Calculated properties

formula & space group & case & theory & remark & result \\
\hline
TiWMoReS8 & Pmm2 & - & r2SCAN meta-GGA & - & density of states within about 0.4 eV of the Fermi level 0.162 states/eV per atom \\
hexagonal MgSc$_{7}$ & P-6m2 & neutral scandium monovacancy (site 2 of 3), 24-atom cell & DFT-LDA & - & density of states within about 0.4 eV of the Fermi level 1.631 states/eV per atom \\
TiIrO4 & Cmmm & neutral Ti vacancy, 24-atom cell & DFT (PBEsol) & - & density of states within about 0.4 eV of the Fermi level 0.551 states/eV per atom \\
trigonal Nb$_{2}$N & P-3m1 & vanadium replacing niobium, 1 in 18 & RPBE & - & density of states within about 0.4 eV of the Fermi level 0.479 states/eV per atom \\
rhombohedral Ti$_{4}$C$_{3}$N & R-3m & neutral nitrogen antisite on the carbon site (site 1 of 2), 32-atom cell & BLYP & - & density of states within about 0.4 eV of the Fermi level 0.256 states/eV per atom \\
SnSi4C & P3m1 & under -1.6% of biaxial strain in the (0001) plane (on the ordered crystal's own axes) & DFT-LDA & - & density of states within about 0.4 eV of the Fermi level 0.269 states/eV per atom \\
NbMoS4 & P-6m2 & neutral Nb-on-Mo antisite, 24-atom cell & GFN1-xTB (tight binding) & - & density of states within about 0.4 eV of the Fermi level 0.696 states/eV per atom \\
monoclinic Hf$_{2}$Ti$_{2}$CN & Pm & vanadium replacing hafnium (next to 2 C and 1 N), 25% V & DFT (PBEsol) & - & density of states within about 0.4 eV of the Fermi level 0.535 states/eV per atom \\
tetragonal WMoCuAl$_{5}$ & P4/mmm & neutral molybdenum antisite on the aluminum site (next to 8 Al and 4 W), 32-atom cell & r2SCAN+rVV10 & - & density of states within about 0.4 eV of the Fermi level 0.261 states/eV per atom \\
orthorhombic RuCu$_{2}$Al$_{6}$ & Cmmm & - & DFT (PBEsol) & - & density of states within about 0.4 eV of the Fermi level 0.440 states/eV per atom \\
orthorhombic ordered Zr$_{0.25}$Ti$_{0.75}$Si$_{2}$ & Amm2 & gallium replacing silicon (next to 4 Si and 4 Ti), 1 in 24 & DFT (PBEsol) & - & density of states within about 0.4 eV of the Fermi level 0.274 states/eV per atom \\
hexagonal TiMoS$_{2}$Se$_{2}$ & P-6m2 & neutral oxygen at an interstitial site, 24-atom cell & GFN1-xTB (tight binding) & doubtful: the average over energy may be far from the value at the Fermi level itself, and can even change the other way & density of states within about 0.4 eV of the Fermi level 0.565 states/eV per atom \\
cubic ordered In$_{0.25}$Ga$_{0.75}$N & Pm-3m & - & r2SCAN+D4 & doubtful & density of states within about 0.4 eV of the Fermi level 0.040 states/eV per atom \\
ScAl & R-3m & Cd substituting for Al, under +4.5% of biaxial strain in the (111) plane, 1 in 16 & DFT-LDA & - & density of states within about 0.4 eV of the Fermi level 0.616 states/eV per atom \\
IrO2 & P42/mnm & P substituting for O, 1 in 16 & optB88-vdW & - & density of states within about 0.4 eV of the Fermi level 0.483 states/eV per atom \\
rhombohedral HfNbCN & R3m & - & DFT (PBE) & - & density of states within about 0.4 eV of the Fermi level 0.319 states/eV per atom \\
Ir2PtNiSi4 & Pm & - & DFT (PBEsol) & - & density of states within about 0.4 eV of the Fermi level 0.229 states/eV per atom \\
hexagonal HfSSe & P-6m2 & chlorine replacing selenium, 1 in 8 & PBE+D3(BJ) & doubtful & density of states within about 0.4 eV of the Fermi level 0.267 states/eV per atom \\
L12 YAl$_{3}$ & - & - & r2SCAN meta-GGA & - & density of states within about 0.4 eV of the Fermi level 0.293 states/eV per atom \\
TaW2ReSe8 & Pmm2 & - & DFT (PBE) & - & density of states within about 0.4 eV of the Fermi level 0.371 states/eV per atom; spin polarisation near the Fermi level 3.44 %; largest spin moment on one atom 0.165 μB \\
tetragonal PbRuO$_{4}$ & P-42$_{1}$m & - & DFT (PBEsol) & - & density of states within about 0.4 eV of the Fermi level 0.423 states/eV per atom \\
theta-CuGa$_{2}$ & P4/mmm & under -0.75% of biaxial strain in the (001) plane & rSCAN & - & density of states within about 0.4 eV of the Fermi level 0.245 states/eV per atom \\
tetragonal Au$_{4}$Al$_{5}$Zn$_{3}$ & P-42m & - & r2SCAN meta-GGA & - & density of states within about 0.4 eV of the Fermi level 0.332 states/eV per atom \\
hexagonal TiMoS$_{4}$ & P-6m2 & arsenic replacing sulfur (next to 3 Mo), 1 in 16 & GFN1-xTB (tight binding) & - & density of states within about 0.4 eV of the Fermi level 0.752 states/eV per atom \\